With LAK, we obtain for zinc incorporated on the aluminum sublattice (ZnAl) (next to 8 Al and 4 Cu) in Al2Cu (P2/m) (1 in 24) a DOS within ~0.4 eV of EF of 0.297 states/eV per atom.
Calculations on CaAs3 (C2/m) with DFT (LDA) yield a DOS within ~0.4 eV of EF of 0.136 states/eV per atom.
With DFT-PBEsol, we obtain for iron incorporated on the cobalt sublattice (FeCo) in half-Heusler CoMnTe (1 in 8) a DOS within ~0.4 eV of EF of 0.456 states/eV per atom, a near-EF spin polarization of 95.57 %, a total spin magnetic moment of the cell of 31 μ_B and a highest spin moment of any atom of 3.423 μ_B.
With DFT-PBE, we obtain for SnGeSi (P-3m1) (remark: doubtful) a DOS within ~0.4 eV of EF of 0.081 states/eV per atom.
With DFT-PBEsol, we obtain for PtSi4TiZr2 (Pm) (under -2% of biaxial strain in the (001) plane (on the ordered crystal's own axes)) (remark: doubtful: the average over energy may be far from the value at the Fermi level itself, and can even change the other way) a DOS within ~0.4 eV of EF of 0.536 states/eV per atom.
With SCAN, we obtain for C15 Laves phase BaPd2 a DOS within ~0.4 eV of EF of 0.244 states/eV per atom.
Calculations on TiAlGa2O6 (R3) with WC yield a DOS within ~0.4 eV of EF of 0.340 states/eV per atom, a near-EF spin polarization of 94.36 % and a highest spin moment of any atom of 0.735 μ_B.
With r²SCAN+D4, we obtain for InGaSbBi (R3m) (remark: doubtful) a DOS within ~0.4 eV of EF of 0.084 states/eV per atom.